DFT results

cubic Y2O3 in Ia-3, #206, fluorine-fluorine pair (FO–FO), charge +1, spin 1/2, about C1 symmetry, nucleus: F with 4 Y at 2.28 to 2.49 Å, part of the defect, 2.32 Å from the atom with the most spin by HSE06 (remark: this charge is never the stable one) -> spin density integrated over the atom's Voronoi cell 0.095 electrons, net s-electron spin within the atom's projector augmented-wave sphere 0.002 electrons, site-projected net spin of p character (PAW sphere) 0.010 electrons
diamond cubic Si in Fd-3m, Zn on Si's site next to interstitial Co, net spin 0 μB at charge +1 and 1 μB at charge 0 by HSE06 (remark: may be a broken-symmetry spin state; the spin is unsure) -> transition level ε(0/+) measured from the VBM 0.08 eV, transition level ε(0/+) measured down from the CBM 1.06 eV